VSiGe in P3212, no. 153 | SCAN | theoretical band gap 0.00 eV
Cr2Al3 in P4132, no. 213 | hybrid DFT (HSE06) | density of states within about 0.4 eV of the Fermi level 0.516 states/eV per atom
RbLiCd3O4 in Cm, no. 8, (010) surface, 5.5 Å film | DFT (r2SCAN) | electron affinity 3.45 eV
rock salt InSe in Fm-3m, no. 225, (001) surface, 11.6 Å film | DFT (PBEsol) | density of states within about 0.2 eV of the Fermi level 0.400 states/eV per atom